First-principles data

At the PBEsol level, V$_{3}$CrB$_{8}$ (P6/mmm) shows a bulk modulus B of 289 GPa.